Relaxed structures from a DFT study of TiCpCl3 adsorbed on Al-terminated γ-TiAl(110) precovered with 17.5 Al per nm²

They can include metastable forms and reference structures, such as a clean host or a free molecule. Learned potentials proposed many of the starting structures, and made any amorphous part.

A slab (Al72C5Cl3H5Ti37, net moment 0.8 μB), relaxed in rev-vdW-DF2 with the first 48 atoms held:
122
Lattice="12.1905 0 0 -4.0635 11.2331 0 0 0 30" pbc="T T F"
Al 0 1.404 6
Al 4.064 1.404 6
Al 8.127 1.404 6
Al 0 4.212 6
Al 4.064 4.212 6
Al 8.127 4.212 6
Al 0 7.021 6
Al 4.064 7.021 6
Al 8.127 7.021 6
Al 0 9.829 6
Al 4.064 9.829 6
Al 8.127 9.829 6
Ti 2.032 0 7.404
Ti 6.095 0 7.404
Ti 10.159 0 7.404
Ti 2.032 2.808 7.404
Ti 6.095 2.808 7.404
Ti 10.159 2.808 7.404
Ti -2.032 5.617 7.404
Ti 2.032 5.617 7.404
Ti 6.095 5.617 7.404
Ti -2.032 8.425 7.404
Ti 2.032 8.425 7.404
Ti 6.095 8.425 7.404
Al 0 1.404 8.808
Al 4.064 1.404 8.808
Al 8.127 1.404 8.808
Al 0 4.212 8.808
Al 4.064 4.212 8.808
Al 8.127 4.212 8.808
Al 0 7.021 8.808
Al 4.064 7.021 8.808
Al 8.127 7.021 8.808
Al 0 9.829 8.808
Al 4.064 9.829 8.808
Al 8.127 9.829 8.808
Ti 2.032 0 10.212
Ti 6.095 0 10.212
Ti 10.159 0 10.212
Ti 2.032 2.808 10.212
Ti 6.095 2.808 10.212
Ti 10.159 2.808 10.212
Ti -2.032 5.617 10.212
Ti 2.032 5.617 10.212
Ti 6.095 5.617 10.212
Ti -2.032 8.425 10.212
Ti 2.032 8.425 10.212
Ti 6.095 8.425 10.212
Al 0.002 1.403 11.624
Al 4.064 1.396 11.638
Al 8.127 1.393 11.641
Al 0.001 4.203 11.611
Al 4.069 4.203 11.614
Al 8.118 4.196 11.612
Al 0.001 7.03 11.61
Al 4.072 7.037 11.616
Al 8.118 7.026 11.61
Al 0 9.836 11.63
Al 4.066 9.835 11.644
Al 8.128 9.835 11.632
Ti 2.06 5.626 12.95
Ti 10.13 5.603 12.949
Ti 2.03 2.815 13.035
Ti 6.095 2.8 13.027
Ti 10.16 2.8 13.031
Ti 6.093 5.614 12.981
Ti -2.048 8.416 13.012
Ti 2.033 8.428 13.04
Ti 6.116 8.435 13.042
Ti 2.026 0.002 13.06
Ti 6.083 -0.001 13.083
Ti 6.12 11.229 13.051
Al 0.002 4.234 14.342
Al -0.008 7.005 14.332
Al -0.003 1.409 14.361
Al 4.049 1.417 14.396
Al 8.126 1.394 14.439
Al 4.073 4.228 14.395
Al 8.107 4.198 14.395
Al 4.085 7.034 14.396
Al 8.118 7.001 14.39
Al -0.02 9.818 14.359
Al 4.067 9.838 14.45
Al 8.139 9.825 14.458
Al 10.13 5.576 15.738
Al 2.066 5.673 15.738
Al 6.098 5.619 15.812
Al -2.037 8.382 15.827
Al 2.024 0.004 15.903
Al 6.092 2.828 15.907
Al 10.147 2.791 15.875
Al 2.006 2.875 15.877
Al 6.129 8.403 15.913
Al 2.038 8.472 15.897
Al 6.116 11.19 15.908
Al 6.065 0.054 15.984
Al -0.019 1.426 17.226
Al -0.005 4.309 17.177
Al 0.009 6.95 17.159
Al -0.061 9.81 17.201
Al 8.128 1.407 17.349
Al 8.13 4.195 17.328
Al 4.061 4.306 17.267
Al 8.153 6.922 17.269
Al 4.068 7.042 17.319
Al 3.905 1.52 17.395
Al 8.211 9.727 17.409
Al 4.085 9.834 17.353
Cl -0.654 9.46 19.376
Cl -0.146 1.687 19.464
Cl 3.084 1.37 19.604
Ti -2.817 10.808 19.727
H 6.993 8.73 20.022
H -2.713 7.895 20.644
C 7.722 9.276 20.615
C -3.171 8.825 20.971
H 6.637 11.155 21.117
C 7.526 10.54 21.22
C -2.568 9.812 21.801
C -3.49 10.882 21.945
H -1.568 9.767 22.223
H 0.738 0.569 22.502

A slab (Al72C5Cl3H5Ti37, net moment 0.8 μB), relaxed in rev-vdW-DF2 with the first 48 atoms held:
122
Lattice="12.1905 0 0 -4.0635 11.2331 0 0 0 30" pbc="T T F"
Al 0 1.404 6
Al 4.064 1.404 6
Al 8.127 1.404 6
Al 0 4.212 6
Al 4.064 4.212 6
Al 8.127 4.212 6
Al 0 7.021 6
Al 4.064 7.021 6
Al 8.127 7.021 6
Al 0 9.829 6
Al 4.064 9.829 6
Al 8.127 9.829 6
Ti 2.032 0 7.404
Ti 6.095 0 7.404
Ti 10.159 0 7.404
Ti 2.032 2.808 7.404
Ti 6.095 2.808 7.404
Ti 10.159 2.808 7.404
Ti -2.032 5.617 7.404
Ti 2.032 5.617 7.404
Ti 6.095 5.617 7.404
Ti -2.032 8.425 7.404
Ti 2.032 8.425 7.404
Ti 6.095 8.425 7.404
Al 0 1.404 8.808
Al 4.064 1.404 8.808
Al 8.127 1.404 8.808
Al 0 4.212 8.808
Al 4.064 4.212 8.808
Al 8.127 4.212 8.808
Al 0 7.021 8.808
Al 4.064 7.021 8.808
Al 8.127 7.021 8.808
Al 0 9.829 8.808
Al 4.064 9.829 8.808
Al 8.127 9.829 8.808
Ti 2.032 0 10.212
Ti 6.095 0 10.212
Ti 10.159 0 10.212
Ti 2.032 2.808 10.212
Ti 6.095 2.808 10.212
Ti 10.159 2.808 10.212
Ti -2.032 5.617 10.212
Ti 2.032 5.617 10.212
Ti 6.095 5.617 10.212
Ti -2.032 8.425 10.212
Ti 2.032 8.425 10.212
Ti 6.095 8.425 10.212
Al 0.001 1.413 11.61
Al 4.072 1.42 11.616
Al 8.118 1.41 11.61
Al 0 4.219 11.63
Al 4.066 4.218 11.644
Al 8.128 4.218 11.631
Al 0 7.013 11.638
Al 4.063 7.01 11.641
Al 8.129 7.02 11.624
Al 0.006 9.819 11.614
Al 4.054 9.812 11.612
Al 8.128 9.819 11.611
Ti 2.06 0.009 12.95
Ti 6.067 11.219 12.949
Ti 2.033 2.811 13.04
Ti 6.116 2.818 13.042
Ti 10.143 2.799 13.012
Ti -2.033 8.431 13.035
Ti 2.031 8.416 13.027
Ti 6.096 8.416 13.031
Ti 2.03 11.23 12.981
Ti 2.019 5.615 13.083
Ti 6.119 5.612 13.051
Ti 10.153 5.619 13.06
Al -0.008 1.388 14.332
Al 8.129 9.851 14.342
Al 4.085 1.418 14.396
Al 8.117 1.385 14.39
Al -0.02 4.2 14.358
Al 4.067 4.221 14.45
Al -0.014 7.033 14.396
Al 4.062 7.01 14.439
Al 8.124 7.025 14.361
Al 0.009 9.844 14.395
Al 4.043 9.814 14.395
Al 8.139 4.209 14.458
Al 2.066 0.056 15.738
Al 6.066 11.192 15.739
Al 6.098 0.002 15.812
Al 10.154 2.764 15.826
Al 6.128 2.787 15.913
Al 2.038 2.855 15.896
Al 6.115 5.574 15.908
Al 10.151 5.62 15.903
Al 2.028 8.445 15.907
Al 6.084 8.407 15.876
Al -2.058 8.491 15.877
Al 2.001 5.67 15.984
Al 0.009 1.332 17.158
Al -0.061 4.192 17.2
Al 8.108 7.042 17.226
Al 8.121 9.925 17.177
Al 8.152 1.306 17.269
Al 4.068 1.425 17.319
Al 4.064 7.024 17.349
Al 4.067 9.812 17.328
Al -0.002 9.922 17.268
Al 8.211 4.111 17.407
Al 4.084 4.217 17.353
Al -0.158 7.136 17.395
Cl -0.658 3.837 19.374
Cl 7.986 7.304 19.465
Cl -0.976 6.981 19.605
Ti 9.371 5.188 19.726
H 6.941 3.169 20.008
H 9.412 2.26 20.584
C 7.691 3.685 20.602
C 8.98 3.194 20.934
C 7.533 4.94 21.236
H 6.658 5.579 21.158
C 9.616 4.148 21.778
C 8.723 5.238 21.954
H 10.619 4.069 22.19
H 8.917 6.142 22.527

A slab (Al72C5Cl3H5Ti37), relaxed in rev-vdW-DF2 with the first 48 atoms held:
122
Lattice="12.1905 0 0 -4.0635 11.2331 0 0 0 30" pbc="T T F"
Al 0 1.404 6
Al 4.064 1.404 6
Al 8.127 1.404 6
Al 0 4.212 6
Al 4.064 4.212 6
Al 8.127 4.212 6
Al 0 7.021 6
Al 4.064 7.021 6
Al 8.127 7.021 6
Al 0 9.829 6
Al 4.064 9.829 6
Al 8.127 9.829 6
Ti 2.032 0 7.404
Ti 6.095 0 7.404
Ti 10.159 0 7.404
Ti 2.032 2.808 7.404
Ti 6.095 2.808 7.404
Ti 10.159 2.808 7.404
Ti -2.032 5.617 7.404
Ti 2.032 5.617 7.404
Ti 6.095 5.617 7.404
Ti -2.032 8.425 7.404
Ti 2.032 8.425 7.404
Ti 6.095 8.425 7.404
Al 0 1.404 8.808
Al 4.064 1.404 8.808
Al 8.127 1.404 8.808
Al 0 4.212 8.808
Al 4.064 4.212 8.808
Al 8.127 4.212 8.808
Al 0 7.021 8.808
Al 4.064 7.021 8.808
Al 8.127 7.021 8.808
Al 0 9.829 8.808
Al 4.064 9.829 8.808
Al 8.127 9.829 8.808
Ti 2.032 0 10.212
Ti 6.095 0 10.212
Ti 10.159 0 10.212
Ti 2.032 2.808 10.212
Ti 6.095 2.808 10.212
Ti 10.159 2.808 10.212
Ti -2.032 5.617 10.212
Ti 2.032 5.617 10.212
Ti 6.095 5.617 10.212
Ti -2.032 8.425 10.212
Ti 2.032 8.425 10.212
Ti 6.095 8.425 10.212
Al 0.002 1.41 11.615
Al 4.058 1.399 11.611
Al 8.128 1.404 11.616
Al 0.004 4.221 11.629
Al 4.062 4.213 11.618
Al 8.129 4.222 11.624
Al 0.002 7.016 11.639
Al 4.065 7.023 11.628
Al 8.127 7.018 11.632
Al 0 9.814 11.623
Al 4.062 9.826 11.617
Al 8.125 9.823 11.622
Ti 10.163 0.006 13.001
Ti 2.042 2.808 13.019
Ti 6.076 2.804 12.978
Ti 10.175 2.821 12.997
Ti 2.053 5.61 13.02
Ti 6.091 5.614 13.033
Ti -2.034 8.424 13.03
Ti 2.052 8.413 13.048
Ti 6.082 8.432 13.03
Ti -2.033 11.227 12.98
Ti 2.02 11.218 12.998
Ti 10.154 5.619 13.071
Al 8.121 1.416 14.343
Al 4.057 9.843 14.347
Al 0 1.415 14.393
Al 4.061 1.383 14.386
Al 0.01 4.224 14.418
Al 4.063 4.203 14.417
Al 8.105 4.209 14.364
Al 0.001 7.014 14.435
Al 4.066 7.011 14.426
Al 8.101 7.036 14.391
Al -0.007 9.814 14.407
Al 8.127 9.848 14.395
Al 2.044 0.015 15.801
Al 10.164 0.081 15.835
Al 6.068 2.776 15.78
Al 10.184 2.887 15.832
Al 2.028 11.192 15.836
Al 2.046 2.793 15.871
Al 2.04 5.585 15.862
Al 6.086 5.631 15.867
Al -2.033 8.447 15.894
Al 2.049 8.39 15.906
Al 6.067 8.499 15.865
Al 10.128 5.667 15.977
Al 8.142 1.458 17.133
Al 4.062 1.328 17.297
Al 0.008 1.449 17.327
Al 4.086 4.104 17.323
Al -0.009 4.223 17.334
Al 7.995 4.195 17.32
Al -0.006 7.024 17.344
Al 4.066 7.01 17.276
Al 7.993 7.112 17.332
Al -0.008 9.816 17.337
Al 4.04 9.89 17.349
Al 8.157 9.94 17.253
Ti 5.212 5.624 19.312
Cl 6.987 3.962 19.469
Cl 6.974 7.303 19.469
Cl 3.874 9.976 19.528
H 2.356 4.376 19.633
H 2.489 7.086 19.733
C 3.111 4.961 20.154
C 3.181 6.39 20.2
C 4.117 4.449 21.019
C 4.232 6.74 21.094
H 4.347 3.397 21.171
H 4.554 7.754 21.316
C 4.802 5.544 21.601
H 5.656 5.478 22.271

A slab (Al72C5Cl3H5Ti37), relaxed in rev-vdW-DF2 with the first 48 atoms held:
122
Lattice="12.1905 0 0 -4.0635 11.2331 0 0 0 30" pbc="T T F"
Al 0 1.404 6
Al 4.064 1.404 6
Al 8.127 1.404 6
Al 0 4.212 6
Al 4.064 4.212 6
Al 8.127 4.212 6
Al 0 7.021 6
Al 4.064 7.021 6
Al 8.127 7.021 6
Al 0 9.829 6
Al 4.064 9.829 6
Al 8.127 9.829 6
Ti 2.032 0 7.404
Ti 6.095 0 7.404
Ti 10.159 0 7.404
Ti 2.032 2.808 7.404
Ti 6.095 2.808 7.404
Ti 10.159 2.808 7.404
Ti -2.032 5.617 7.404
Ti 2.032 5.617 7.404
Ti 6.095 5.617 7.404
Ti -2.032 8.425 7.404
Ti 2.032 8.425 7.404
Ti 6.095 8.425 7.404
Al 0 1.404 8.808
Al 4.064 1.404 8.808
Al 8.127 1.404 8.808
Al 0 4.212 8.808
Al 4.064 4.212 8.808
Al 8.127 4.212 8.808
Al 0 7.021 8.808
Al 4.064 7.021 8.808
Al 8.127 7.021 8.808
Al 0 9.829 8.808
Al 4.064 9.829 8.808
Al 8.127 9.829 8.808
Ti 2.032 0 10.212
Ti 6.095 0 10.212
Ti 10.159 0 10.212
Ti 2.032 2.808 10.212
Ti 6.095 2.808 10.212
Ti 10.159 2.808 10.212
Ti -2.032 5.617 10.212
Ti 2.032 5.617 10.212
Ti 6.095 5.617 10.212
Ti -2.032 8.425 10.212
Ti 2.032 8.425 10.212
Ti 6.095 8.425 10.212
Al 0.005 1.405 11.613
Al 4.059 1.397 11.617
Al 8.125 1.408 11.613
Al 0.008 4.226 11.623
Al 4.058 4.213 11.616
Al 8.122 4.22 11.622
Al 0.003 7.024 11.638
Al 4.067 7.018 11.626
Al 8.126 7.024 11.632
Al 0 9.817 11.631
Al 4.069 9.829 11.617
Al 8.128 9.821 11.623
Ti 10.158 0.015 12.993
Ti 2.039 2.811 13.011
Ti 6.071 2.8 13.006
Ti 10.168 2.825 12.968
Ti -2.028 5.618 13.03
Ti 2.055 5.626 13.05
Ti 6.077 5.609 13.026
Ti 2.058 8.426 13.018
Ti 6.094 8.433 13.033
Ti -2.042 11.221 13.002
Ti 2.051 11.219 13
Ti -2.045 8.421 13.075
Al 0.008 1.423 14.379
Al 4.057 1.364 14.377
Al 8.12 1.42 14.374
Al 0.008 4.222 14.405
Al 4.056 4.196 14.356
Al 8.115 4.202 14.379
Al 0.003 7.024 14.432
Al 4.072 7.027 14.428
Al 8.097 7.008 14.385
Al 0 9.812 14.403
Al 4.079 9.834 14.413
Al 8.099 9.839 14.376
Al 10.155 0.058 15.809
Al 10.174 2.851 15.772
Al -2.047 11.203 15.843
Al 2.058 11.179 15.833
Al 6.065 2.724 15.855
Al 2.06 2.785 15.853
Al 6.069 5.548 15.857
Al -2.029 5.641 15.89
Al 2.063 5.594 15.911
Al 2.044 8.395 15.859
Al 6.091 8.431 15.87
Al -2.072 8.415 15.981
Al 4.063 1.268 17.232
Al 0.014 1.484 17.238
Al 8.152 4.144 17.23
Al 8.143 1.437 17.282
Al 0 4.222 17.327
Al -0.001 7.003 17.336
Al 4.075 7.009 17.278
Al 7.998 6.962 17.317
Al -0.01 9.785 17.317
Al 4.093 9.91 17.312
Al 8.002 9.91 17.32
Al 4.059 4.115 17.356
Ti 5.234 8.405 19.302
Cl 3.928 4.063 19.539
Cl 7.017 6.747 19.463
Cl 7.008 10.081 19.469
H 2.359 9.612 19.628
H 2.543 6.907 19.77
C 3.225 7.623 20.22
C 3.128 9.049 20.153
C 4.131 9.594 21
C 4.291 7.308 21.11
H 4.341 10.653 21.133
H 4.633 6.303 21.347
C 4.843 8.522 21.593
H 5.701 8.615 22.255
